{"compound": "monoclinic Li7Mn5O12", "space_group": "#10", "system": "-3% biaxial strain in the (100) plane, other dimensions held", "method": "HSE", "calculated band gap [eV]": 0.00}
{"compound": "ZnAgSb", "space_group": "P63mc", "method": "rMS-RPBEl", "calculated band gap [eV]": 0.00}
{"compound": "cubic BaSrZrMnO6", "space_group": "#216", "system": "spins up-up-down", "method": "HSE", "calculated band gap [eV]": 3.52}
{"compound": "orthorhombic Ti5In3", "space_group": "#65", "system": "on the lattice of Ti5Mg3", "method": "HSE", "calculated band gap [eV]": 0.00}
{"compound": "tetragonal CuAgB2Se4", "space_group": "#82", "system": "+1.5% biaxial strain in the (001) plane, other dimensions held", "method": "ωB97X", "calculated band gap [eV]": 7.07}
{"compound": "C2Cl16Si6", "space_group": "P-1", "system": "at 1.5 GPa", "method": "r2SCAN+D3(BJ)", "calculated band gap [eV]": 4.93}
{"compound": "In6N4PAs", "space_group": "P3m1", "method": "r²SCAN", "calculated band gap [eV]": 0.00}
{"compound": "β-Nb2C", "system": "at 9 GPa", "measured": "NbC0.5 (alloy, orthorhombic) at ambient pressure: band gap = 0 eV (a metal, no gap)", "method": "MS2", "calculated band gap [eV]": 0.00}